Calculated properties

| Compound | Case | Method | Remark | O 1s BE (vs. E_vac of the adsorbate-free surface, one-point calibration to experiment) [eV] | ΔBE(O 1s) vs. the substrate peak [eV] |
|---|---|---|---|---|---|
| α-cristobalite SiO2(101) surface with 4.9 single silanol groups per nm² | O atom (in CrHO3; bonded to Cr; one of 2 alike) of the adsorbed product of the step O-CrO2Cl* + H2O → O-CrO2(OH)* + HCl (earlier: CrO2Cl2 binds at O-H and loses Cl as HCl), surface coverage 0.61 nm⁻² | HSE06 ΔSCF on r²SCAN+rVV10 geometries | its lab check passed, but had no case like this; the product may have lower forms; less sure, as electrons probably drifted into a level that the hole pulls down | 537.41 | -0.54 |